4H-SiC, Si-site vacancy adjacent to the O interstitial (V_Si–O_i), 4H polytype, charge +1, spin 1/2, on the hexagonal site of Si, about Cs symmetry, nucleus: C with 3 Si at 1.84 Å, with the most spin / r²SCAN on HSE06 geometries (remark: a lower, rearranged state exists) / integrated spin magnetization in the atom's Voronoi volume 0.700 electrons